Simulation summary

monoclinic hafnia in P2$_{1}$/c, C interstitial (C$_\text{i}$), spin magnetic moments of 0 and 1 μB in charge states +2 and +1, respectively by DD-r²SCAN (remark: the host also self-traps holes; such values missed their lab check) -> vertical luminescence energy for valence-band hole capture, initial defect charge +1 2.20 eV, vertical optical ionization energy, hole to the valence band, initial charge state +2 5.36 eV